Calculated properties

At the PET-OMAD-S (machine-learned potential) level, a (010)-oriented monoclinic Ga2PtY2 surface in C2/m, monoclinic (8.5 Å film) (remark: doubtful: the cells may differ in a second way, such as a distortion that only some of them made, so their differences needn't come from the stated change) shows a surface energy of 1.36 J/m2.